At the PBE0-D3(BJ)/SMD//B3LYP-D4 level, the aqueous cleavage of the B-O bond of B(OH)2-OPO(OH)2 (a cluster model of borophosphosilicate glass) by acid hydrolysis with H3O⁺ (associative pathway, 3 additional explicit waters, etchant concentration 1 mol/L) (remark: this method missed its lab check; in ωB97M-V/SMD it lies below a neighboring minimum, so is no barrier from that side; probably too high, as the hydronium must stay beside the bond) shows a ΔG(separated reactants → TS2) at 25 °C (H transfer) of 25.9 kJ/mol.